## NiVSi (Pnma)
r2SCAN meta-GGA results
heat of formation: -0.6 eV/atom

## TaNbO2NF3 (Pnma)
r2SCAN+rVV10 results
heat of formation: -2.9 eV/atom

## ordered AgGaTe0.5Se1.5 (C2)
r2SCAN+rVV10 results
heat of formation: -0.5 eV/atom

## Cu3Ge2Nb2O12 (P-1)
r2SCAN+U results
heat of formation: -1.9 eV/atom

## KZn7Pd7TaF48 (P1)
r2SCAN0 results
heat of formation: -2.1 eV/atom

## In7ZnPd6Rh2 (Fd-3m)
r2SCAN+rVV10 results
heat of formation: -0.6 eV/atom

## InZr2CSb (R3m)
r2SCAN meta-GGA results
heat of formation: -0.7 eV/atom

## AlPdBaNaS4 (I-4)
HSE06 hybrid DFT results
heat of formation: -1.4 eV/atom

## InPtTe4 (P2/m)
r2SCAN+rVV10 results
heat of formation: -0.3 eV/atom

## Bi18Zr27Cs2N18 (C2/m)
r2SCAN meta-GGA results
heat of formation: -1.2 eV/atom

## CuMg12BS14 (P1)
r2SCANh results
heat of formation: -1.5 eV/atom

## TiO7N2 (I212121)
r2SCAN+U+rVV10 results
heat of formation: -1.1 eV/atom

## InPt2CaBa4 (I4/mcm)
r2SCAN meta-GGA results
heat of formation: -0.7 eV/atom

## HfMg2N3 (C2/m)
r2SCAN meta-GGA results
heat of formation: -1.2 eV/atom

## Cs2O2 (Immm)
r2SCAN+rVV10 results
heat of formation: -1.2 eV/atom
measured: formation enthalpy = -120.5 kcal/mol

## AlNi2NaO6 (Cc)
r2SCAN+U+rVV10 results
heat of formation: -1.6 eV/atom